Compound, Symmetry, System, Theory, Remark, Result
CHCCHCHCCH(a) → CHCCHCHCC(a) + H(a) on the Mo(111) facet, -, -, r2SCAN+rVV10//rev-vdW-DF2, not checked against measurements, ΔE of reaction with adsorbates at infinite separation -0.31 eV
metal-ferroelectric-metal stack of (001)-oriented P4mm PbTiO3 and Ag(001) electrodes at zero bias, -, "17 cation planes thick, ending in PbO, fcc Ag strained to fit the film, abrupt single-domain model", TASK on r2SCAN+rVV10 geometries, "the same calculation in r2SCAN+rVV10 missed its lab check; the electrode is strained by up to 5.0%; sensitive to the k-mesh; a band edge is near the Fermi level in r2SCAN+rVV10, so carriers may spill into the film; includes any change in the interface's bonding", n-type Schottky barrier for P away from the electrode relative to P toward it 1.71 eV
wet-etch step in which aqueous H2PO4⁻ breaks the Si-O bond of the SiO2 cluster model Si(OSiH3)2(OH)-OSiH3, -, "plus 3 explicit H2O, etchant conc. 1 M, proceeding associatively", LC-ωPBE-D3(BJ)/SMD//B3LYP-D4, this method missed its lab check, "Gibbs energy change ΔG for forming the prereaction complex from the separated reactants at 25 °C 7.0 kJ mol⁻¹; activation free energy from the separated reactants to the first transition state (Si–O bond formation) at 25 °C 45.9 kJ mol⁻¹; Gibbs free energy of the intermediate (adduct) relative to the separated reactants at 25 °C 32.7 kJ mol⁻¹; Gibbs free energy of TS2 (Si–O bond cleavage with H transfer) relative to the separated reactants at 25 °C 54.7 kJ mol⁻¹; relative Gibbs energy of the post-reaction complex (25 °C, separated reactants as zero) 20.6 kJ mol⁻¹"
a free-standing (-111) film of 5 cation layers cut from monoclinic (P21/c) Hf0.5Zr0.5O2, -, "Hf and Zr in alternate planes, with 4 HF taken up on each face per 44 Å² cell", one-shot HSE06 on r2SCAN+rVV10 orbitals and geometries, this method missed its lab check; sensitive to the arrangement of H; the k-mesh can miss a band edge, "IP (bulk VBM, higher-vacuum-level side) 7.52 eV; bulk-based ionization potential (IP) of the surface with lower E_vac 7.41 eV"
wurtzite GaN, P63mc, "interstitial H, charge 0, spin 1/2, about C3v symmetry, nucleus: N with 4 Ga at 1.94 to 1.96 Å, 2.43 Å from the atom with the most spin, mean of 3 alike", HSE06 hybrid DFT, this charge is never the stable one, isotropic ¹⁴N hfcc 9.63 MHz; axial part b of the ¹⁴N hyperfine interaction (A∥ = a_iso + 2b) 2.53 MHz; CQ(¹⁴N) -0.08 MHz; Voronoi atomic spin population ρ 0.044 electrons; s contribution to the site's PAW-sphere spin magnetisation 0.004 electrons; p-orbital spin population in the atom's PAW sphere 0.031 electrons
"ZnEt2 adsorbed on hydroxylated anatase TiO2(001), with 4.7 terminal OH per nm²", -, "intact molecule, surface coverage 0.78 nm^-2", RPA+rSE@PBEsol//r2SCAN+rVV10, not checked against measurements; the real surface's reconstruction is left out, binding energy to the surface (negative if bound) -0.80 eV
beta-Si3N4, P63/m, "C on N's site, in its lowest form at each charge", HSE06 hybrid DFT, not checked against measurements, "P_min (q = +1, EF at VBM), lowest principal value of the elastic dipole tensor Pij (P > 0 for expansion) -13.2 eV; intermediate principal double-force moment of the defect (elastic dipole, positive = expansive), charge +1, Fermi level at the top of the valence band 9.1 eV; maximum eigenvalue of the elastic dipole tensor Pij for q = +1 and EF = E_VBM (positive = expansive) 9.1 eV"
reaction ScBr* → Sc* + Br* on Al/Sc-terminated Al3Sc(111) precovered with 12.1 N per nm², -, periodic surface cell of 1.16 square nanometres, harmonic transition-state theory on rev-vdW-DF2, "this method missed its lab check on clean surfaces' barriers; the surface itself rearranges; the layer rearranges into a higher form than its reference, and a lower one may exist; the layer has a lower arrangement that the search missed; the barrier may be too high, as the path starts above the reactants' lowest state; the saddle has no imaginary mode on a rigid slab; may include a further rebuilding of the surface", lg(k_fwd/s⁻¹) at 200 °C 2.4; lg(k_fwd/s⁻¹) at 300 °C 4.1; lg(k_fwd/s⁻¹) at 400 °C 5.3